{"formula": "polar orthorhombic ZrO₂ (space group 29) with a cation-site Si fraction of 6.25%", "case": "stress-free, one quasi-random Zr30Si2O64 cell, uniform polarization reversal with oxygen crossing the cation planes, through Pbcm", "xc": "PBEsol", "remark": "the same calculation in r2SCAN+rVV10 missed its lab check; real films switch at far lower fields", "intrinsic coercive field from the path's steepest slope (forward) [MV/cm]": 17.9, "intrinsic coercive field from the path's steepest slope (backward) [MV/cm]": 17.9}
{"formula": "vacancy-compensated Sr-doped Pca2₁ HfO₂, Sr on 3.12% of cation sites and vacancies on 1.56% of O sites", "case": "(111) film at 0% biaxial strain, one quasi-random Hf31SrO63 cell, uniform polarization reversal with oxygen crossing the cation planes, through Pbcm", "xc": "PBEsol", "remark": "the same calculation in r2SCAN+rVV10 missed its lab check; real films switch at far lower fields", "intrinsic coercive field from the path's steepest slope (forward) [MV/cm]": 20.2, "intrinsic coercive field from the path's steepest slope (backward) [MV/cm]": 18.6}
{"formula": "vacancy-compensated Gd-doped Pca2₁ ZrO₂, Gd on 6.25% of cation sites and vacancies on 1.56% of O sites", "case": "(111) film at -2% biaxial strain, one quasi-random Zr30Gd2O63 cell, uniform polarization reversal with the polar and spacer layers swapping roles", "xc": "r2SCAN", "remark": "the same calculation in r2SCAN+rVV10 missed its lab check; the polar phase is strongly distorted; real films switch at far lower fields", "intrinsic coercive field from the path's steepest slope (forward) [MV/cm]": 3.7, "intrinsic coercive field from the path's steepest slope (backward) [MV/cm]": 3.7}
{"formula": "vacancy-compensated Ba-doped Pca2₁ HfO₂, Ba on 3.12% of cation sites and vacancies on 1.56% of O sites", "case": "stress-free, one quasi-random Hf31BaO63 cell, uniform polarization reversal through the tetragonal structure", "xc": "r2SCAN", "remark": "the same calculation in r2SCAN+rVV10 missed its lab check; real films switch at far lower fields", "intrinsic coercive field from the path's steepest slope (forward) [MV/cm]": 15.3, "intrinsic coercive field from the path's steepest slope (backward) [MV/cm]": 8.5}
{"formula": "Zn₀.₆₇Mg₀.₃₃O (wurtzite, [V_O] = 2.08% of O sites, uncompensated)", "case": "stress-free, one quasi-random Zn32Mg16O47 cell, uniform polarization reversal through the layered hexagonal structure", "xc": "PBEsol", "remark": "the same calculation in r2SCAN+rVV10 missed its lab check; real films switch at far lower fields", "intrinsic coercive field from the path's steepest slope (forward) [MV/cm]": 13.1, "intrinsic coercive field from the path's steepest slope (backward) [MV/cm]": 12.9}
{"formula": "ZrO₂:(La,Nb) in the polar Pca2₁ phase, on 3.12% and 3.12% of cation sites respectively", "case": "stress-free, one quasi-random Zr30LaNbO64 cell, uniform polarization reversal with the polar and spacer layers swapping roles", "xc": "r2SCAN+rVV10", "remark": "this method missed its lab check; another path to the same state is lower; real films switch at far lower fields", "intrinsic coercive field from the path's steepest slope (forward) [MV/cm]": 13.5, "intrinsic coercive field from the path's steepest slope (backward) [MV/cm]": 12.0}
{"formula": "Al–Ti co-doped polar o-phase HfO₂ (Pca2_1) with Al on 6.25% and Ti on 3.12% of cation sites, compensated by vacancies on 1.56% of O sites", "case": "stress-free, one quasi-random Hf29Al2TiO63 cell, uniform polarization reversal with oxygen crossing the cation planes, through Pbcm", "xc": "r2SCAN+rVV10", "remark": "this method missed its lab check; real films switch at far lower fields", "intrinsic coercive field from the path's steepest slope (forward) [MV/cm]": 17.7, "intrinsic coercive field from the path's steepest slope (backward) [MV/cm]": 15.3}
{"formula": "wurtzite Al0.67Sc0.33N with Zn on 6.25% of the cation sites and compensating vacancies on 2.08% of the N sites", "case": "stress-free, one quasi-random Al29Sc16Zn3N47 cell, uniform polarization reversal through the layered hexagonal structure", "xc": "r2SCAN+rVV10", "remark": "this method missed its lab check; real films switch at far lower fields", "intrinsic coercive field from the path's steepest slope (forward) [MV/cm]": 12.7, "intrinsic coercive field from the path's steepest slope (backward) [MV/cm]": 11.2}